{"formula": "SrCuH3", "sg": "Cmc21", "case": "at 5 GPa", "xc": "DFT (r2SCAN)", "distance from hydrogen to the furthest atom in its first coordination sphere [Å]": 1.657, "relative volume change [%]": -9.001}